Relaxed structures from a DFT study of an adatom of Zr on free-standing monolayer 2H-MoTe2

They can include metastable forms and reference structures, such as a clean host or a free molecule. Learned potentials proposed many of the starting structures, and made any amorphous part.

A slab (Mo36Te72Zr, net moment 2 μB), relaxed in rev-vdW-DF2:
109
Lattice="21.2289 0 0 -10.6145 18.3848 0 0 0 20" pbc="T T F"
Te 3.531 2.035 7.334
Te 7.069 2.044 7.319
Te 10.61 2.042 7.303
Te 14.15 2.044 7.311
Te 17.675 2.042 7.293
Te -1.772 5.108 7.306
Te 1.771 5.096 7.323
Te 5.303 5.096 7.324
Te 8.841 5.106 7.305
Te 12.377 5.107 7.295
Te 15.917 5.101 7.305
Te -3.536 8.172 7.292
Te 0.005 8.16 7.312
Te 3.541 8.168 7.31
Te 7.076 8.17 7.308
Te 10.61 8.169 7.294
Te 14.148 8.172 7.296
Te -5.302 11.233 7.289
Te -1.763 11.235 7.301
Te 1.776 11.234 7.308
Te 5.311 11.238 7.304
Te 8.851 11.241 7.319
Te 12.375 11.238 7.307
Te -7.08 14.301 7.327
Te -3.537 14.3 7.307
Te 0.007 14.299 7.305
Te 3.553 14.304 7.318
Te 7.1 14.317 7.344
Te 10.611 14.284 7.272
Te -5.303 17.366 7.32
Te -1.766 17.362 7.307
Te 1.773 17.361 7.306
Te 5.311 17.368 7.318
Te -0.008 2.012 7.401
Te -8.849 17.358 7.379
Te 8.869 17.381 7.4
Mo 10.618 0 9.115
Mo 14.146 0.002 9.121
Mo 17.65 0.054 9.141
Mo 5.302 3.053 9.141
Mo 8.848 3.066 9.118
Mo 12.374 3.071 9.112
Mo 15.926 3.059 9.123
Mo 19.381 3.08 9.127
Mo -3.545 6.139 9.109
Mo 0 6.118 9.13
Mo 3.537 6.133 9.128
Mo 7.079 6.128 9.12
Mo 10.614 6.13 9.11
Mo 14.143 6.128 9.105
Mo -5.305 9.193 9.102
Mo -1.771 9.191 9.109
Mo 1.772 9.192 9.118
Mo 5.31 9.196 9.118
Mo 8.852 9.185 9.115
Mo 12.375 9.187 9.107
Mo 7.073 12.245 9.123
Mo 14.163 12.232 9.109
Mo -3.538 12.251 9.109
Mo 0.004 12.256 9.113
Mo 3.545 12.253 9.12
Mo 10.621 12.283 9.13
Mo -5.289 15.327 9.129
Mo -1.763 15.315 9.116
Mo 1.771 15.319 9.119
Mo 5.305 15.338 9.138
Mo 8.931 15.278 9.149
Mo 12.321 15.254 9.131
Mo -3.525 18.383 9.125
Mo 3.578 0.009 9.157
Mo 1.8 3.082 9.16
Mo -10.582 18.362 9.228
Te 7.09 2.042 10.937
Te 10.616 2.044 10.925
Te 14.139 2.051 10.926
Te -1.796 5.135 10.935
Te 5.313 5.112 10.934
Te 8.85 5.11 10.926
Te 12.38 5.111 10.921
Te 15.911 5.116 10.918
Te -3.544 8.177 10.919
Te -0.004 8.176 10.925
Te 3.543 8.18 10.931
Te 7.08 8.173 10.926
Te 10.617 8.167 10.925
Te 14.151 8.171 10.911
Te -5.3 11.223 10.922
Te -1.767 11.233 10.92
Te 1.77 11.235 10.927
Te 5.307 11.232 10.936
Te 8.85 11.228 10.925
Te 12.389 11.224 10.922
Te -7.066 14.263 10.915
Te -3.525 14.285 10.929
Te 0.004 14.294 10.928
Te 3.537 14.296 10.934
Te 7.087 14.286 10.926
Te -1.753 17.358 10.928
Te 1.765 17.363 10.929
Te 5.279 17.374 10.948
Te 3.547 2.043 10.978
Te -0.035 2.138 10.962
Te 17.664 2.059 10.978
Te 1.778 5.14 10.955
Te 10.623 14.271 11.016
Te -8.736 17.275 10.967
Te 8.779 17.346 11.007
Te -5.258 17.353 10.953
Zr -10.518 18.375 12.728

A slab (Mo81Te162Zr, net moment 2 μB), relaxed in r2SCAN+rVV10:
244
Lattice="31.8562 0 0 -15.9281 27.5883 0 0 0 20" pbc="T T F"
Te 10.609 2.048 7.3
Te 14.155 2.046 7.282
Te 17.698 2.044 7.28
Te 21.242 2.043 7.292
Te 24.785 2.043 7.317
Te 28.32 2.041 7.342
Te 3.545 2.104 7.301
Te 7.064 2.061 7.333
Te -1.768 5.103 7.334
Te 5.313 5.129 7.332
Te 8.846 5.118 7.302
Te 12.384 5.112 7.287
Te 15.926 5.11 7.278
Te 19.468 5.109 7.28
Te 23.01 5.107 7.293
Te 26.551 5.103 7.32
Te -3.537 8.171 7.305
Te 0.003 8.165 7.324
Te 3.541 8.181 7.312
Te 7.079 8.185 7.304
Te 10.615 8.178 7.292
Te 14.155 8.176 7.281
Te 17.696 8.175 7.277
Te 21.238 8.174 7.28
Te 24.779 8.172 7.291
Te -5.308 11.237 7.287
Te -1.767 11.234 7.295
Te 1.771 11.236 7.301
Te 5.309 11.243 7.299
Te 8.847 11.244 7.291
Te 12.385 11.242 7.287
Te 15.925 11.241 7.281
Te 19.465 11.241 7.278
Te 23.007 11.239 7.28
Te -7.079 14.304 7.28
Te -3.538 14.302 7.282
Te 0.002 14.301 7.287
Te 3.54 14.304 7.29
Te 7.077 14.306 7.293
Te 10.614 14.305 7.292
Te 14.153 14.305 7.292
Te 17.693 14.307 7.288
Te 21.234 14.307 7.282
Te -8.851 17.37 7.286
Te -5.308 17.369 7.281
Te -1.767 17.368 7.28
Te 1.773 17.369 7.284
Te 5.311 17.371 7.29
Te 8.846 17.369 7.299
Te 12.379 17.365 7.305
Te 15.919 17.368 7.303
Te 19.46 17.376 7.3
Te -10.622 20.436 7.307
Te -7.079 20.434 7.294
Te -3.538 20.435 7.28
Te 0.003 20.435 7.28
Te 3.544 20.436 7.287
Te 7.083 20.437 7.303
Te 10.614 20.432 7.314
Te 14.143 20.42 7.331
Te 17.675 20.438 7.335
Te -8.836 23.493 7.298
Te -5.308 23.502 7.294
Te -1.767 23.501 7.281
Te 1.775 23.501 7.283
Te 5.317 23.502 7.297
Te 8.859 23.503 7.322
Te 15.877 23.459 7.303
Te -7.084 26.569 7.307
Te -3.541 26.569 7.286
Te 0.001 26.567 7.281
Te 3.544 26.566 7.287
Te 7.088 26.566 7.307
Te 10.634 26.569 7.341
Te 0.011 2.016 7.42
Te 1.775 5.108 7.357
Te -12.387 23.496 7.355
Te 12.395 23.5 7.362
Te -10.618 26.567 7.355
Te 14.193 26.567 7.411
Te -14.114 26.534 7.462
Mo 7.105 0.014 9.118
Mo 10.627 -0.001 9.091
Mo 14.162 0.002 9.076
Mo 17.699 0.001 9.076
Mo 21.235 0.001 9.089
Mo 24.77 0.003 9.115
Mo 5.293 3.097 9.138
Mo 8.854 3.084 9.103
Mo 12.392 3.069 9.082
Mo 15.929 3.067 9.073
Mo 19.466 3.067 9.077
Mo 23.002 3.069 9.094
Mo 26.541 3.067 9.126
Mo -3.542 6.141 9.114
Mo -0.007 6.133 9.135
Mo 10.622 6.138 9.088
Mo 14.16 6.133 9.075
Mo 17.697 6.132 9.071
Mo 21.235 6.132 9.078
Mo 24.77 6.135 9.094
Mo 3.552 6.163 9.128
Mo 7.094 6.153 9.109
Mo -5.313 9.199 9.088
Mo -1.774 9.201 9.102
Mo 1.774 9.204 9.108
Mo 5.311 9.209 9.102
Mo 8.852 9.207 9.091
Mo 12.39 9.198 9.08
Mo 15.927 9.196 9.072
Mo 19.466 9.196 9.071
Mo 23.005 9.198 9.077
Mo -7.08 12.261 9.075
Mo -3.539 12.262 9.082
Mo -0.001 12.264 9.089
Mo 3.539 12.268 9.091
Mo 7.08 12.266 9.089
Mo 10.616 12.262 9.085
Mo 14.157 12.259 9.08
Mo 17.696 12.258 9.075
Mo 21.236 12.26 9.073
Mo -8.848 15.323 9.076
Mo -5.307 15.324 9.074
Mo -1.769 15.326 9.077
Mo 1.77 15.328 9.081
Mo 5.307 15.328 9.086
Mo 8.845 15.324 9.089
Mo 12.381 15.317 9.091
Mo 15.923 15.319 9.089
Mo 19.466 15.321 9.082
Mo -10.613 18.384 9.091
Mo -7.075 18.383 9.08
Mo -3.536 18.39 9.074
Mo 0.002 18.391 9.075
Mo 3.539 18.392 9.081
Mo 7.074 18.389 9.092
Mo 10.608 18.384 9.103
Mo 14.147 18.368 9.11
Mo 17.685 18.377 9.104
Mo 12.37 21.428 9.129
Mo 15.89 21.45 9.141
Mo 19.472 21.426 9.118
Mo -8.838 21.455 9.099
Mo -5.299 21.452 9.082
Mo -1.766 21.455 9.074
Mo 1.771 21.457 9.077
Mo 5.307 21.457 9.09
Mo 8.845 21.452 9.109
Mo -10.559 24.488 9.13
Mo -7.072 24.514 9.099
Mo -3.53 24.524 9.08
Mo 0.004 24.522 9.075
Mo 3.54 24.523 9.082
Mo 7.076 24.522 9.103
Mo 10.609 24.524 9.138
Mo 28.3 0.023 9.152
Mo 3.629 0.169 9.157
Mo 1.825 3.079 9.173
Mo 30.042 3.086 9.15
Mo 17.595 24.35 9.156
Mo 14.18 24.479 9.173
Mo 15.931 27.576 9.231
Te -14.011 26.476 10.832
Te 10.63 2.046 10.883
Te 14.163 2.045 10.871
Te 17.694 2.045 10.869
Te 21.225 2.047 10.88
Te 0.002 2.124 10.937
Te 7.097 2.061 10.907
Te 24.753 2.051 10.905
Te -1.792 5.146 10.933
Te 5.334 5.15 10.918
Te 8.865 5.123 10.898
Te 12.397 5.112 10.875
Te 15.93 5.11 10.867
Te 19.462 5.112 10.869
Te 22.994 5.117 10.883
Te 26.529 5.127 10.902
Te 1.788 5.159 10.932
Te -3.551 8.194 10.896
Te -0.003 8.197 10.907
Te 3.549 8.208 10.913
Te 7.09 8.198 10.896
Te 10.626 8.182 10.88
Te 14.162 8.175 10.87
Te 17.697 8.175 10.866
Te 21.232 8.178 10.869
Te 24.767 8.184 10.881
Te -5.314 11.248 10.875
Te 8.852 11.248 10.884
Te 12.39 11.238 10.876
Te 15.929 11.235 10.87
Te 19.467 11.237 10.867
Te 23.004 11.242 10.869
Te -1.774 11.252 10.886
Te 1.769 11.256 10.89
Te 5.312 11.256 10.889
Te -7.078 14.304 10.869
Te -3.54 14.308 10.872
Te -0.002 14.312 10.876
Te 3.536 14.313 10.881
Te 7.074 14.308 10.883
Te 10.613 14.298 10.885
Te 14.155 14.294 10.881
Te 17.699 14.295 10.876
Te 21.239 14.3 10.871
Te 12.373 17.348 10.896
Te 15.924 17.348 10.898
Te -8.841 17.36 10.877
Te -5.303 17.365 10.87
Te -1.768 17.371 10.869
Te 1.766 17.372 10.873
Te 5.301 17.37 10.881
Te 8.836 17.36 10.89
Te 19.472 17.358 10.884
Te -10.602 20.414 10.897
Te -7.064 20.422 10.879
Te -3.53 20.43 10.872
Te 0.001 20.435 10.869
Te 3.533 20.434 10.877
Te 7.065 20.429 10.89
Te 10.595 20.412 10.913
Te 14.134 20.391 10.922
Te 17.693 20.409 10.907
Te -12.354 23.453 10.914
Te -8.806 23.476 10.921
Te -5.29 23.494 10.879
Te -1.762 23.498 10.87
Te 1.767 23.5 10.872
Te 5.298 23.499 10.886
Te 8.828 23.492 10.912
Te 12.358 23.463 10.929
Te -10.564 26.56 10.914
Te -7.054 26.563 10.896
Te -3.527 26.566 10.877
Te 0.002 26.566 10.869
Te 3.532 26.567 10.876
Te 7.061 26.567 10.896
Te 10.586 26.568 10.928
Te 3.578 2.112 11.018
Te 28.283 2.061 10.951
Te 15.886 23.427 11.017
Te 14.081 26.513 11.007
Zr -15.748 27.54 12.723

A slab (Mo36Te72Zr, charge -1, net moment 5 μB), relaxed in rev-vdW-DF2:
109
Lattice="21.2289 0 0 -10.6145 18.3848 0 0 0 20" pbc="T T F"
Te 3.538 2.043 7.308
Te 7.067 2.041 7.309
Te 10.614 2.041 7.296
Te 14.161 2.041 7.308
Te 17.692 2.042 7.309
Te -1.768 5.1 7.317
Te 1.768 5.1 7.318
Te 5.302 5.1 7.308
Te 8.843 5.105 7.293
Te 12.386 5.105 7.293
Te 15.928 5.1 7.308
Te -3.535 8.173 7.296
Te 0 8.163 7.31
Te 3.535 8.173 7.296
Te 7.074 8.171 7.296
Te 10.615 8.173 7.292
Te 14.155 8.171 7.296
Te -5.304 11.236 7.295
Te -1.768 11.236 7.299
Te 1.768 11.236 7.299
Te 5.304 11.236 7.295
Te 8.849 11.242 7.307
Te 12.381 11.243 7.308
Te -7.082 14.303 7.316
Te -3.545 14.304 7.31
Te 0 14.298 7.299
Te 3.546 14.303 7.309
Te 7.082 14.303 7.316
Te 10.614 14.299 7.308
Te -5.314 17.366 7.317
Te -1.769 17.36 7.296
Te 1.769 17.36 7.296
Te 5.314 17.366 7.316
Te 0.001 2.015 7.412
Te -8.87 17.378 7.413
Te 8.869 17.377 7.411
Mo 3.583 0.039 9.146
Mo 17.647 0.036 9.146
Mo 1.825 3.082 9.146
Mo 5.3 3.06 9.125
Mo 8.848 3.067 9.105
Mo 12.38 3.067 9.105
Mo 15.929 3.06 9.124
Mo 19.406 3.083 9.145
Mo -3.539 6.144 9.114
Mo 0 6.128 9.13
Mo 3.54 6.144 9.114
Mo 7.08 6.129 9.105
Mo 10.615 6.128 9.101
Mo 14.15 6.129 9.105
Mo -5.304 9.194 9.105
Mo -1.77 9.197 9.111
Mo 1.771 9.197 9.111
Mo 5.304 9.194 9.105
Mo 8.847 9.188 9.104
Mo 12.383 9.188 9.104
Mo -7.063 12.247 9.113
Mo 7.064 12.247 9.113
Mo -3.536 12.253 9.11
Mo 0 12.257 9.109
Mo 3.536 12.253 9.11
Mo 10.614 12.264 9.124
Mo -5.309 15.321 9.13
Mo -1.764 15.32 9.111
Mo 1.765 15.32 9.11
Mo 5.308 15.321 9.129
Mo 8.857 15.264 9.145
Mo 12.372 15.263 9.145
Mo -3.524 18.377 9.114
Mo 0 18.382 9.105
Mo 3.524 18.378 9.113
Mo 21.227 0 9.244
Te 7.085 2.044 10.92
Te 10.614 2.042 10.913
Te 14.144 2.044 10.92
Te -1.788 5.14 10.943
Te 1.788 5.139 10.942
Te 5.313 5.114 10.921
Te 8.848 5.108 10.913
Te 12.382 5.108 10.913
Te 15.917 5.114 10.92
Te -3.541 8.182 10.922
Te 0 8.181 10.924
Te 3.541 8.182 10.923
Te 7.076 8.171 10.912
Te 10.615 8.168 10.913
Te 14.153 8.171 10.912
Te -5.299 11.227 10.923
Te -1.767 11.237 10.921
Te 1.767 11.237 10.921
Te 5.3 11.227 10.922
Te 8.842 11.226 10.919
Te 12.387 11.226 10.919
Te -7.058 14.267 10.942
Te -3.53 14.294 10.923
Te 0 14.297 10.921
Te 3.53 14.294 10.923
Te 7.058 14.266 10.941
Te -5.27 17.363 10.943
Te -1.758 17.36 10.923
Te 1.759 17.36 10.922
Te 5.27 17.362 10.943
Te 3.556 2.053 10.98
Te 17.674 2.052 10.978
Te 0 2.187 11.027
Te 10.614 14.278 10.978
Te -8.723 17.292 11.024
Te 8.723 17.291 11.027
Zr 0.002 0.003 12.708

A slab (Mo81Te162Zr, charge -1, net moment 5 μB), relaxed in r2SCAN+rVV10:
244
Lattice="31.8562 0 0 -15.9281 27.5883 0 0 0 20" pbc="T T F"
Te 10.614 2.04 7.333
Te 14.157 2.041 7.321
Te 17.699 2.041 7.321
Te 21.242 2.04 7.332
Te 8.843 5.105 7.334
Te 12.385 5.106 7.322
Te 15.928 5.107 7.317
Te 19.472 5.106 7.322
Te 23.014 5.105 7.334
Te -3.536 8.178 7.34
Te 3.537 8.178 7.34
Te 7.074 8.172 7.332
Te 10.615 8.172 7.322
Te 14.157 8.173 7.315
Te 17.7 8.173 7.315
Te 21.242 8.172 7.322
Te 24.783 8.172 7.332
Te -5.306 11.241 7.326
Te -1.768 11.239 7.332
Te 1.768 11.239 7.332
Te 5.307 11.242 7.327
Te 8.846 11.24 7.321
Te 12.387 11.241 7.317
Te 15.928 11.241 7.315
Te 19.47 11.241 7.317
Te 23.011 11.24 7.321
Te -7.077 14.306 7.32
Te -3.538 14.306 7.321
Te 0 14.305 7.323
Te 3.538 14.306 7.321
Te 7.077 14.306 7.321
Te 10.617 14.307 7.321
Te 14.158 14.309 7.322
Te 17.699 14.309 7.322
Te 21.239 14.308 7.321
Te -8.846 17.372 7.327
Te -5.308 17.372 7.321
Te -1.769 17.371 7.319
Te 1.769 17.371 7.319
Te 5.308 17.371 7.321
Te 8.846 17.372 7.327
Te 12.388 17.376 7.333
Te 15.928 17.377 7.334
Te 19.469 17.376 7.333
Te -10.614 20.436 7.34
Te -7.079 20.438 7.331
Te -3.54 20.436 7.323
Te 0 20.435 7.319
Te 3.54 20.436 7.323
Te 7.079 20.437 7.332
Te 10.614 20.436 7.34
Te -5.311 23.5 7.331
Te -1.77 23.499 7.321
Te 1.77 23.499 7.321
Te 5.311 23.5 7.332
Te -7.078 26.563 7.34
Te -3.54 26.563 7.327
Te 0 26.563 7.32
Te 3.54 26.563 7.326
Te 7.077 26.562 7.34
Te 3.541 2.045 7.371
Te 7.07 2.04 7.362
Te 24.786 2.041 7.361
Te 28.316 2.044 7.371
Te -1.769 5.108 7.373
Te 1.77 5.108 7.374
Te 5.302 5.103 7.362
Te 26.554 5.103 7.361
Te 0 8.169 7.357
Te 14.16 20.444 7.361
Te 17.696 20.444 7.361
Te -12.389 23.502 7.372
Te -8.854 23.504 7.358
Te 8.854 23.504 7.357
Te 12.389 23.501 7.373
Te 15.927 23.499 7.37
Te -10.62 26.567 7.373
Te 10.62 26.566 7.372
Te 0 2.026 7.477
Te -14.176 26.577 7.481
Te 14.173 26.575 7.476
Mo 8.858 3.069 9.134
Mo 12.392 3.063 9.118
Mo 15.928 3.063 9.112
Mo 19.464 3.063 9.117
Mo 22.998 3.069 9.134
Mo 7.087 6.137 9.134
Mo 10.62 6.131 9.118
Mo 14.159 6.131 9.11
Mo 17.697 6.131 9.11
Mo 21.237 6.131 9.119
Mo 24.77 6.137 9.134
Mo -3.543 6.157 9.15
Mo -5.31 9.207 9.127
Mo -1.774 9.21 9.137
Mo 1.774 9.21 9.137
Mo 5.31 9.207 9.126
Mo 8.85 9.2 9.118
Mo 12.389 9.197 9.11
Mo 15.928 9.196 9.108
Mo 19.468 9.197 9.11
Mo 23.007 9.2 9.117
Mo -7.078 12.266 9.116
Mo -3.538 12.269 9.12
Mo 0 12.269 9.123
Mo 3.539 12.269 9.12
Mo 7.079 12.265 9.116
Mo 10.617 12.262 9.112
Mo 14.158 12.261 9.11
Mo 17.698 12.261 9.11
Mo 21.239 12.262 9.112
Mo -8.845 15.325 9.116
Mo -5.306 15.329 9.115
Mo -1.769 15.33 9.115
Mo 1.769 15.33 9.115
Mo 5.306 15.329 9.115
Mo 8.845 15.325 9.116
Mo 12.385 15.324 9.118
Mo 15.928 15.326 9.119
Mo 19.471 15.324 9.118
Mo -10.61 18.386 9.127
Mo -7.072 18.389 9.12
Mo -3.536 18.391 9.115
Mo 0 18.392 9.113
Mo 3.536 18.391 9.115
Mo 7.072 18.389 9.12
Mo 10.611 18.386 9.128
Mo 14.157 18.382 9.134
Mo 17.7 18.382 9.134
Mo -12.367 21.442 9.15
Mo -8.84 21.447 9.137
Mo 8.84 21.447 9.137
Mo 12.368 21.441 9.15
Mo -5.303 21.454 9.123
Mo -1.767 21.455 9.115
Mo 1.767 21.455 9.115
Mo 5.303 21.454 9.123
Mo -7.065 24.52 9.137
Mo -3.533 24.518 9.12
Mo 0 24.519 9.115
Mo 3.533 24.518 9.12
Mo 7.066 24.52 9.137
Mo -5.3 27.584 9.127
Mo -1.767 27.586 9.116
Mo 1.767 27.585 9.116
Mo 5.3 27.584 9.127
Mo 8.825 27.578 9.15
Mo 3.607 0.044 9.191
Mo 28.252 0.041 9.19
Mo 1.84 3.1 9.191
Mo 5.308 3.065 9.166
Mo 26.548 3.065 9.165
Mo 30.017 3.1 9.19
Mo 0 6.142 9.17
Mo 3.543 6.157 9.151
Mo 15.928 21.458 9.165
Mo 14.163 24.445 9.19
Mo 17.693 24.443 9.19
Mo -10.611 24.518 9.17
Mo 10.61 24.518 9.169
Mo -8.825 27.577 9.151
Mo 31.85 0.003 9.281
Te 7.099 2.044 10.939
Te 10.63 2.042 10.919
Te 14.162 2.042 10.909
Te 17.694 2.042 10.909
Te 21.226 2.042 10.919
Te 24.757 2.045 10.938
Te 5.321 5.126 10.94
Te 8.858 5.114 10.924
Te 12.393 5.11 10.908
Te 15.928 5.109 10.904
Te 19.463 5.11 10.908
Te 22.999 5.114 10.923
Te 26.536 5.126 10.939
Te -3.547 8.2 10.936
Te 0 8.201 10.939
Te 3.547 8.201 10.936
Te 7.084 8.185 10.918
Te 10.622 8.178 10.908
Te 14.16 8.175 10.903
Te 17.697 8.175 10.903
Te 21.235 8.178 10.908
Te 24.772 8.185 10.919
Te 8.85 11.244 10.909
Te 12.389 11.239 10.904
Te 15.928 11.238 10.903
Te 19.468 11.239 10.904
Te 23.007 11.244 10.909
Te -5.311 11.252 10.915
Te -1.771 11.256 10.921
Te 1.771 11.257 10.922
Te 5.311 11.252 10.915
Te -7.076 14.307 10.909
Te -3.538 14.312 10.911
Te 0 14.314 10.911
Te 3.538 14.312 10.911
Te 7.076 14.307 10.909
Te 10.616 14.302 10.909
Te 14.157 14.3 10.908
Te 17.699 14.3 10.908
Te 21.241 14.302 10.909
Te -8.839 17.363 10.915
Te -5.303 17.368 10.911
Te -1.767 17.372 10.908
Te 1.767 17.372 10.908
Te 5.303 17.368 10.911
Te 8.839 17.363 10.915
Te 12.382 17.361 10.92
Te 15.928 17.36 10.924
Te 19.475 17.361 10.919
Te -10.6 20.416 10.936
Te -7.065 20.427 10.921
Te -3.532 20.432 10.911
Te 0 20.433 10.908
Te 3.532 20.431 10.911
Te 7.066 20.426 10.921
Te 10.6 20.416 10.936
Te 14.149 20.417 10.938
Te 17.707 20.417 10.938
Te -8.826 23.488 10.938
Te -5.295 23.494 10.921
Te -1.765 23.496 10.911
Te 1.765 23.496 10.911
Te 5.295 23.494 10.921
Te 8.826 23.488 10.938
Te -7.053 26.56 10.936
Te -3.528 26.562 10.915
Te 0 26.563 10.909
Te 3.528 26.562 10.915
Te 7.053 26.56 10.935
Te 3.566 2.059 11.004
Te 28.29 2.058 11.002
Te -1.792 5.156 10.967
Te 1.792 5.156 10.967
Te -12.36 23.458 10.967
Te 12.359 23.458 10.966
Te 15.928 23.469 11.003
Te -10.567 26.562 10.968
Te 10.567 26.562 10.967
Te 0 2.207 11.06
Te -14.021 26.486 11.054
Te 14.018 26.485 11.06
Zr 0.003 0.002 12.685

A slab (Mo36Te72Zr, charge -2, net moment 2 μB), relaxed in rev-vdW-DF2:
109
Lattice="21.2289 0 0 -10.6145 18.3848 0 0 0 20" pbc="T T F"
Te 10.614 14.24 7.211
Te 0 2.003 7.435
Te 3.537 2.047 7.357
Te 7.066 2.048 7.389
Te 10.615 2.041 7.367
Te 14.163 2.048 7.389
Te 17.692 2.047 7.357
Te -1.768 5.095 7.385
Te 1.768 5.095 7.385
Te 5.304 5.101 7.375
Te 8.843 5.108 7.372
Te 12.387 5.108 7.372
Te 15.925 5.101 7.375
Te -3.537 8.171 7.364
Te 0 8.16 7.365
Te 3.537 8.171 7.364
Te 7.073 8.177 7.362
Te 10.614 8.173 7.355
Te 14.156 8.177 7.362
Te -5.307 11.242 7.355
Te -1.772 11.234 7.375
Te 1.772 11.233 7.374
Te 5.306 11.242 7.355
Te 8.855 11.242 7.38
Te 12.374 11.242 7.379
Te -7.087 14.329 7.422
Te -3.533 14.299 7.359
Te 0 14.298 7.371
Te 3.533 14.298 7.359
Te 7.086 14.328 7.42
Te -5.304 17.371 7.38
Te -1.771 17.359 7.382
Te 1.771 17.36 7.382
Te 5.304 17.371 7.38
Te -8.84 17.33 7.485
Te 8.84 17.329 7.485
Mo 7.082 0.004 9.189
Mo 10.615 0.007 9.181
Mo 14.147 0.004 9.189
Mo 3.614 0.08 9.214
Mo 17.616 0.08 9.214
Mo 1.809 3.058 9.202
Mo 5.278 3.067 9.194
Mo 8.855 3.066 9.18
Mo 12.374 3.066 9.18
Mo 15.952 3.067 9.194
Mo 19.42 3.058 9.202
Mo -3.544 6.137 9.178
Mo 0 6.131 9.188
Mo 3.544 6.137 9.178
Mo 7.072 6.14 9.174
Mo 10.615 6.138 9.172
Mo 14.157 6.14 9.174
Mo -5.304 9.201 9.17
Mo -1.763 9.182 9.174
Mo 1.763 9.183 9.174
Mo 5.304 9.2 9.17
Mo 8.849 9.179 9.169
Mo 12.379 9.18 9.17
Mo 7.064 12.232 9.172
Mo 14.164 12.231 9.172
Mo -3.545 12.264 9.176
Mo 0 12.256 9.176
Mo 3.544 12.264 9.176
Mo 10.615 12.337 9.183
Mo 9.037 15.159 9.18
Mo 12.189 15.161 9.18
Mo -5.237 15.343 9.195
Mo -1.772 15.299 9.183
Mo 1.772 15.3 9.183
Mo 5.238 15.342 9.195
Mo 0 0.007 9.269
Te -7.086 14.296 10.942
Te 7.085 14.295 10.943
Te 10.615 2.044 10.993
Te 7.078 2.053 10.987
Te 14.151 2.053 10.987
Te -1.782 5.128 10.993
Te 1.782 5.128 10.993
Te 5.311 5.119 10.989
Te 8.845 5.116 10.978
Te 12.384 5.116 10.978
Te 15.918 5.119 10.989
Te -3.541 8.18 10.982
Te 0 8.174 10.992
Te 3.541 8.18 10.982
Te 7.074 8.182 10.979
Te 10.614 8.176 10.985
Te 14.154 8.182 10.979
Te -5.309 11.236 10.988
Te -1.772 11.231 10.976
Te 1.772 11.231 10.976
Te 5.308 11.235 10.988
Te 8.85 11.235 10.97
Te 12.379 11.235 10.971
Te -3.522 14.285 11.011
Te 0 14.291 10.99
Te 3.522 14.284 11.011
Te -8.761 17.275 10.987
Te 8.762 17.275 10.987
Te -5.268 17.366 11.018
Te -1.761 17.357 10.985
Te 1.761 17.357 10.986
Te 5.269 17.365 11.018
Te 0 2.136 11.058
Te 3.543 2.062 11.06
Te 17.687 2.062 11.06
Te 10.614 14.247 11.18
Zr 10.614 18.354 12.789
